Simulation summary

compound; symmetry; method; bulk modulus [GPa]; experimental value
spinel Y2CdSe4; Fd-3m; r2SCAN+rVV10; 60; -
Ga1 Nb1 Rh2; I4/mmm, no. 139; r2SCAN meta-GGA; 231; -
hR24-WB3; -; r2SCAN meta-GGA; 300; -
Ca16 Cr15 O48 Se1; P-1, no. 2; r2SCAN+U; 189; -
Ge1 Sc1; Cmcm, no. 63; r2SCAN meta-GGA; 97; -
Bi3 Sb1 Te2; P-3m1, no. 164; r2SCAN+rVV10; 35; -
C11b MoSi2; -; r2SCAN+rVV10; 223; bulk modulus 191.8 GPa (tetragonal, about 95% dense, 5.991 g/cc)
Au2 Se3 Sn1; Cc, no. 9; r2SCAN+rVV10; 25; -
Ho1 Rh4 Si2; Pnma, no. 62; r2SCAN meta-GGA; 201; -
Ni11Ge2Te4; P4mm; r2SCAN+rVV10; 69; -
Sb1 Sc1 Zr2; I-4, no. 82; r2SCAN meta-GGA; 93; -
Co1 Ir1; Pmma, no. 51; r2SCAN meta-GGA; 274; -
Cu1 Pt6 Sn1; Fm-3m, no. 225; r2SCAN meta-GGA; 232; -
Ce1 Cu1 Ge2 Ni1; P4/nmm, no. 129; r2SCAN meta-GGA; 110; -
P2 Ti1; Pnma, no. 62; r2SCAN+rVV10; 140; -
Ho4PdGa12; Im-3m; r2SCAN meta-GGA; 89; -
Al1 Cd1 S1 Sb1; R3m, no. 160; r2SCAN+rVV10; 57; -
Hf7 N1; R-3, no. 148; r2SCAN meta-GGA; 127; -
Sc5Mo2; I4/mmm; r2SCAN meta-GGA; 79; -
S7 Sn5; C2/m, no. 12; r2SCAN+rVV10; 39; -
Ag1 Al1 Cd1 S3; Cm, no. 8; r2SCAN+rVV10; 68; -
B6 Co21 W2; Fm-3m, no. 225; r2SCAN meta-GGA; 251; -
As1 Co1 Sn1; P21/c, no. 14; r2SCAN+rVV10; 113; -
Na1 Te1 Tl1; Pnma, no. 62; r2SCAN+rVV10; 24; -